Computed values

Task: estimate the r2SCAN result for orthorhombic Ni₁₄IrSn [Amm2].
Answer: average Ni Bader charge 0.00 e, average Ir Bader charge -0.76 e and average Sn Bader charge 0.73 e

Task: estimate the r²SCAN+rVV10 result for triclinic NbHBr₆ [P1̄].
Answer: average Nb Bader charge 2.15 e, average H Bader charge 0.28 e and average Br Bader charge -0.41 e

Task: estimate the r2SCAN result for AcRhPO [P4/nmm].
Answer: average Ac Bader charge 2.14 e, average Rh Bader charge -0.21 e, average P Bader charge -0.49 e and average O Bader charge -1.44 e

Q: What does r2SCAN give for orthorhombic MnPd₄Pt [Cmmm]?
A: The average Mn Bader charge is 1.04 e, the average Pd Bader charge is -0.13 e and the average Pt Bader charge is -0.54 e.

Task: estimate the r2SCAN result for monoclinic MnCrVSe₄ [Cm].
Answer: average Mn Bader charge 1.18 e, average Cr Bader charge 1.22 e, average V Bader charge 1.34 e and average Se Bader charge -0.94 e

Task: estimate the r2SCAN result for KBaScF6 [P-31c].
Answer: average K Bader charge 0.89 e, average Ba Bader charge 1.76 e, average Sc Bader charge 2.24 e and average F Bader charge -0.82 e

Task: estimate the r²SCAN+rVV10 result for monoclinic Rb₃U₂PuS₆ [C2/m].
Answer: average Rb Bader charge 0.79 e, average U Bader charge 1.96 e, average Pu Bader charge 1.73 e and average S Bader charge -1.34 e

Q: What does r2SCAN give for tetragonal LaZn₃Ga₄ [P4/mmm]?
A: The average La Bader charge is 1.48 e, the average Zn Bader charge is -0.30 e and the average Ga Bader charge is -0.14 e.

Task: estimate the r2SCAN result for tetragonal SrSnF₄ [P4/mmm].
Answer: average Sr Bader charge 1.72 e, average Sn Bader charge 1.67 e and average F Bader charge -0.85 e

Task: estimate the r2SCAN result for monoclinic K₃MoO₃(PO₄) [C2/m].
Answer: average K Bader charge 0.88 e, average Mo Bader charge 2.75 e, average P Bader charge 3.85 e and average O Bader charge -1.32 e

Q: What does r²SCAN+rVV10 give for monoclinic Tl₂CeU₂S₆ [C2/m]?
A: The average Tl Bader charge is 0.62 e, the average Ce Bader charge is 1.87 e, the average U Bader charge is 2.03 e and the average S Bader charge is -1.19 e.

Task: estimate the r2SCAN result for tetragonal Sc₂HfSi₂ [P4/mbm].
Answer: average Sc Bader charge 1.46 e, average Hf Bader charge 0.65 e and average Si Bader charge -1.79 e